First-principles data

r2SCAN+rVV10 gives w-AlN:B with B at 8.33% of cation sites ((0001) film at -3% biaxial strain, one quasi-random Al44B4N48 cell) (remark: this method missed its lab check) a basal-plane high-frequency permittivity ε∞,11, 3 ∥ c of 4.19 and an ε∞ (E ∥ c) of 4.48.
r2SCAN meta-GGA gives the coherent (10-12) twin boundary in hexagonal osmium in P63/mmc (remark: not checked against measurements) a planar fault energy of 1318 mJ/m².
r2SCAN+rVV10 predicts that rutile-type TiO2 with 2 substitutional Al on the Ti sublattice and 1 vacancy on the O sublattice per 16-formula-unit cell (lowest arrangement found, (110) film strained 50% of the way to the lattice of RuO2, space group Cm) (remark: not checked against measurements; the rutile cell can't hold a distortion that may lower it; for one orientation of the dopants) has an average distance from Al to its bonded neighbors of 1.910 Å, a shortest nearest-neighbour bond length at Al sites of 1.887 Å, an effective coordination number of Al of 6, a max. Al displacement from ideal site of 0.07 Å, an average distance from Ti to its bonded neighbors of 1.939 Å and a shortest nearest-neighbour bond length at Ti sites of 1.760 Å.
harmonic transition-state theory on rev-vdW-DF2 gives the reaction CO* → C* + O* on Si-terminated C54-TiSi2(111) (remark: this method missed its lab check on barriers; the surface itself rearranges; a much lower path may exist; only an estimate, as no saddle converged) a log10(k1/s⁻¹), forward step, T = 200 °C of 1.7, a log10(k1/s⁻¹), forward step, T = 300 °C of 3.5, a log10(k1/s⁻¹), forward step, T = 400 °C of 4.7, a log10 of the site-normalized backward rate constant in s⁻¹ at unit coverages, 300 °C of -4.6 and a log10 of the reaction probability per gas-surface collision at 300 °C of -1.2.
r2SCAN meta-GGA predicts that the Σ5 (001) twist grain boundary in CsCl-type IrAl (remark: not checked against measurements; a lower structure may exist) has a W_sep (work of separation) of 3.57 J/m2.
r2SCAN+rVV10 gives the reaction N-H* + MoO2Br2 → N-MoO2Br* + HBr on AlN(0001) with θ(NH2) = 0.75 and θ(NH3) = 0.25 per top-layer Al atom (1.00 nm² cell) (remark: not checked against measurements; the adsorbed by-product has given its proton to another atom; the polar slab has an unscreened field) an adsorbed-product state energy with respect to the isolated reactants of -0.44 eV and an energy cost of desorbing the volatile by-product of 0.72 eV.
rev-vdW-DF2//r2SCAN+rVV10 predicts that the reaction MgCl2* → Mg vacancy + MgCl2(g) at a top Mg atom (originally bonded to 5 F) on (110) MgF2 (1.58 nm² cell) (remark: not checked against measurements; a state may be metastable) has an energy change on desorption of the etch product of 3.90 eV.
r2SCAN+rVV10 on rescaled rev-vdW-DF2 geometries predicts that Sb_Si in CoSi(100) (Co/Si-terminated, site depth 3.0 Å) (remark: the same calculation in rev-vdW-DF2 missed its lab check on pure metals; the slab may have a lower magnetic state) has an E_seg (vs. equivalent site 4.4 Å deep, negative when this site is preferred) of -0.18 eV.